Simulation summary

DD-RSH-CAM gives Ni on the Ge site (Ni<sub>Ge</sub>) in zinc-blende GeSi (remark: unreliable, as a larger cell changes the relaxation energy greatly; this method missed its lab check on levels) an avg. phonon energy (e⁻ capture at q = 0) of 35 meV.